Calculated properties

## Mg3CdTe4 [P-43m], Re on Mg's site, an ordered alloy
r2SCAN+rVV10 results
remark: this charge state isn't settled
net atomic charge of Re from Bader analysis, defect charge state +3: 0.54 e
net atomic charge of Re from Bader analysis, defect charge state +2: 0.50 e
net atomic charge of Re from Bader analysis, defect charge state +1: 0.43 e
net atomic charge of Re from Bader analysis, defect charge state 0: 0.37 e
net atomic charge of Re from Bader analysis, defect charge state -1: 0.20 e

## YAG (Y3Al5O12), Re on the Al site, Wyckoff 16a site, 6-fold coordinated by O, mean neighbour distance 1.92 Å
r²SCAN results
net atomic charge of Re from Bader analysis, defect charge state +4: 3.16 e
net atomic charge of Re from Bader analysis, defect charge state +3: 2.91 e
net atomic charge of Re from Bader analysis, defect charge state +2: 2.62 e
net atomic charge of Re from Bader analysis, defect charge state +1: 2.27 e
net atomic charge of Re from Bader analysis, defect charge state 0: 1.78 e
net atomic charge of Re from Bader analysis, defect charge state -1: 1.40 e

## MgAl2O4 spinel [Fd-3m], Re on Al's site
r²SCAN results
net atomic charge of Re from Bader analysis, defect charge state -2: 0.49 e

## β-Si3N4, Re on the Si site
r²SCAN results
net atomic charge of Re from Bader analysis, defect charge state -3: 1.02 e